First-principles data

Formula  Symmetry  Case  Theory  Remark  Result
monoclinic Sn$_{4}$S$_{3}$Se$_{3}$Te$_{2}$  Pm, No. 6  neutral vacancy on the tin sublattice (V$_{Sn}$) (next to 2 S and 4 Se), 24 atoms per supercell, pure elements as reference  SOGGA11  doubtful: it includes the strain energy of another functional's geometry  formation energy 4.52 eV
hexagonal Pd$_{2}$InGa  P6$_{3}$/mmc, No. 194  -  r²SCAN  -  electronic DOS in a window of about ±0.4 eV centered on the Fermi energy 0.288 states/eV per atom
tetragonal BaAg$_{2}$GaSn  P4/nmm, No. 129  (100) face, d$_{slab}$ = 4.7 Å  CHGNet 0.3.0 (machine-learned potential)  -  surface energy γ 0.27 J m⁻²
cubic Ti$_{2}$Co$_{6}$B  Fm-3m, No. 225  platinum at the cobalt position (Pt$_{Co}$), site fraction 1/24  r²SCAN  doubtful  substitution energy -0.63 eV
HfCrAlC  P-6m2  neutral Al interstitial, 32-atom cell, from the pure elements  GGA-PBEsol  -  formation energy 1.35 eV
rhombohedral Fe$_{2}$Sb$_{3}$  R-3c, No. 167  (10-11) face, d$_{slab}$ = 7.8 Å  GGA-PBEsol  -  work function Φ 4.54 eV
Y2Sc2GaN5  R-3m  -  DD-RSH-CAM  -  calculated widest DOS gap near the Fermi level E$_{F}$ 1.407 eV; calculated E$_{gap}$ (HOMO-LUMO) 1.407 eV
L12 Ni$_{3}$Fe  Pm-3m, No. 221  germanium at the nickel position (Ge$_{Ni}$), site fraction 1/24  optB86b-vdW  -  electronic DOS in a window of about ±0.4 eV centered on the Fermi energy 1.004 states/eV per atom; near-E$_{F}$ spin polarization -63.47 %; highest spin moment of any atom 2.872 μB
monoclinic BaLaAgS$_{3}$  P2$_{1}$/m, No. 11  neutral sulfur on the silver site (S$_{Ag}$), 24 atoms per supercell, pure elements as reference  GGA-PBEsol  -  formation energy 1.20 eV
InB3N4  P3m1  neutral B vacancy (site 2 of 3), 32-atom cell, from the pure elements  HSE  doubtful: it includes the strain energy of another functional's geometry  formation energy 7.87 eV
tetragonal Y$_{3}$TaPd$_{12}$  P4/mmm, No. 123  neutral vacancy on the palladium sublattice (V$_{Pd}$) (site 3 of 5), 32 atoms per supercell, pure elements as reference  PET-OMAD-S (machine-learned potential)  -  formation energy 1.80 eV
chalcopyrite silver aluminum sulfide  -  germanium at the sulfur position (Ge$_{S}$), site fraction 1/16  HSE  -  calculated E$_{gap}$ (HOMO-LUMO) 1.139 eV
rhombohedral In$_{6}$Al$_{7}$  R-3m, No. 166  (10-11) face, d$_{slab}$ = 4.8 Å  mBEEF  -  work function Φ 4.39 eV
Hf2In  P21/m  -  GGA-PBEsol  doubtful: it relaxed to a cell whose proportions differ from the given one's by over 8%  bulk modulus B 112 GPa
cubic Pd$_{3}$Bi$_{2}$S$_{2}$  I2$_{1}$3, No. 199  neutral vacancy on the palladium sublattice (V$_{Pd}$), 28 atoms per supercell, pure elements as reference  LDA  doubtful: it includes the strain energy of another functional's geometry  formation energy 1.39 eV
tetragonal CoGa$_{4}$Al  I4/mcm, No. 140  neutral aluminum on the gallium site (Al$_{Ga}$), 24 atoms per supercell, pure elements as reference  HSE  doubtful: it includes the strain energy of another functional's geometry  formation energy -0.17 eV
cubic NiAg$_{7}$  Fm-3m, No. 225  magnesium at the silver position (Mg$_{Ag}$) (next to 12 Ag), site fraction 1/28  vdW-DF-cx  doubtful: it includes the strain energy of another functional's geometry  substitution energy -0.72 eV
InGa4BAs6  P-4m2  Sn substituting for In, 1 in 4  r2SCAN+rVV10  -  calculated widest DOS gap near the Fermi level E$_{F}$ 0.556 eV; calculated E$_{gap}$ (HOMO-LUMO) 0.000 eV
tetragonal RuAl$_{2}$  I4/mmm, No. 139  -  r²SCAN  -  average volume per atom 13.7 Å³ per atom
monoclinic HfTiSi$_{2}$O$_{8}$  Pm, No. 6  nitrogen at the oxygen position (N$_{O}$) (site 8 of 8), site fraction 1/32  r2SCAN+D3(BJ)-ATM  -  cell spin magnetic moment 1 μB; highest spin moment of any atom 0.668 μB
Ba2SrInO  P4/mmm  Zr substituting for Ba, 1 in 12  mBEEF  -  electronic DOS in a window of about ±0.4 eV centered on the Fermi energy 0.551 states/eV per atom
Zr2Ir6B  P4/mmm  W substituting for Zr, 1 in 8  r²SCAN  -  electronic DOS in a window of about ±0.4 eV centered on the Fermi energy 0.385 states/eV per atom
Rb2CdZnF6  Fm-3m  -  HSE  -  calculated widest DOS gap near the Fermi level E$_{F}$ 5.601 eV; calculated E$_{gap}$ (HOMO-LUMO) 5.601 eV
Zr$_{3}$C  -  (11-20) thin film, thickness ≈ 8 Å, Ti substituted for the outermost Zr  HSE  -  work function Φ 3.35 eV